First-principles data

Br$_{5}$I$_{3}$Pb$_{2}$Sn$_{2}$, nanosheet by DFT-PBEsol (remark: doubtful: the cells may differ in a second way, such as a distortion that only some of them made, so their differences needn't come from the stated change) -> mixing enthalpy ΔH$_{mix}$ with respect to PbSnBr$_{4}$ and PbSnI$_{4}$ in the same 2D structure 3.086 meV/atom